First-principles data

P-doped Ir Σ5(210) GB (interstitial site 1) by r2SCAN → energy of segregation per defect -2.42 eV, EGB -0.72 J m-2, excess free volume 0.844 Å, grain boundary specific resistivity 0.632 fΩ m²